PET-MAD-S 1.6 (machine-learned potential) predicts that ordered BaAs$_{2.25}$P$_{0.75}$ (P1) has a bulk modulus of 34 GPa.